Crystal & Symmetry & System & Theory & Remark & Isotropic ²⁹Si hyperfine parameter A$_{iso}$ [MHz] & ²⁹Si anisotropic hyperfine parameter b (with A∥ = a + 2b) [MHz] \\
\hline
4H-SiC & P6$_3$mc & silicon vacancy paired with a nitrogen substitutional on carbon, 4H polytype, charge -2, spin 1/2, on the hexagonal site of C and the quasi-cubic site of Si, about C1 symmetry, nucleus: Si with 4 C at 1.84 to 1.90 Å, 1.84 Å from the atom with the most spin & PBEsol on HSE06 geometries & the isotropic part lacks core polarization & 20.6 & 0.77 \\
β-Si3N4 & P63/m & Ge on Si's site next to a vacancy of N, charge 0, spin 1/2, on the N site with 3 Si at a mean 1.73 Å, about Cs symmetry, nucleus: Si with 3 N at 1.71 to 1.73 Å, 3.25 Å from the atom with the most spin & DD-PBE0 on HSE06 geometries & the isotropic part lacks core polarization & -381 & -28.4 \\
diamond cubic Si & Fd-3m & interstitial Ge, charge +1, spin 1/2, about C3v symmetry, nucleus: Si with 4 Si at 2.35 to 2.36 Å, 4.51 Å from the atom with the most spin, mean of 3 alike & r2SCAN on HSE06 geometries & this charge is never the stable one; probably depends on the cell's size; the isotropic part lacks core polarization & -60.2 & -1.25 \\